With rev-vdW-DF2, we obtain for SnSbTe3 in R-3 (on the lattice of SnBiTe3) a mean distance to the nearest neighbour of 2.870 Å and a mean distance from the Sb site to its 6 nearest neighbours of 3.155 Å. Calculations on orthorhombic Hg3PbSeTe3 in Pmm2 with PBEsol yield a formation energy of -0.14 eV/atom. Calculations on monoclinic ordered In0.75Ga0.25Se0.75S0.25 in Cm (under biaxial strain of +1% in the (100) plane) with r²SCAN+D3(BJ) yield a volume of 27.9 Å³/atom. Calculations on orthorhombic AgAl6PtRu2 in Amm2 with AM05 yield a density of states within about 0.2 eV of the Fermi level of 0.156 states/eV per atom. With vdW-DF3-opt1, we obtain for BaPbNCl in Pmm2 (at 4.5 GPa) a volume of 24.1 Å³/atom. With GLLB-SC, we obtain for monoclinic Cl4H2Sn2 in P2_1/c (external pressure of 2 GPa) a calculated smallest direct gap of 4.903 eV. Calculations on tetragonal F2OP2Sr2Ti2 in I4/mmm with LDA yield a density of states within about 0.2 eV of the Fermi level of 0.434 states/eV per atom. With rev-vdW-DF2, we obtain for hexagonal ordered Ga0.5Al0.5Sb in P6_3mc a volume of 28.2 Å³/atom. With LAK, we obtain for orthorhombic GePdSi in Pnma a density of states within about 0.4 eV of the Fermi level of 0.247 states/eV per atom. With PBEsol, we obtain for orthorhombic Co2Fe2Mn3 in Fmmm a lowest optical phonon at the zone centre (negative if imaginary) of -108.1 cm⁻¹. Calculations on Ga5N2P2As in F222 with PBEsol (remark: doubtful: it relaxed to a cell whose proportions differ from the given one's by over 8%) yield an energy relative to the Imm2 order of -3.393 meV/atom. Calculations on CrAu2 in I4/mmm with r²SCAN+rVV10 yield a formation energy of -0.07 eV/atom.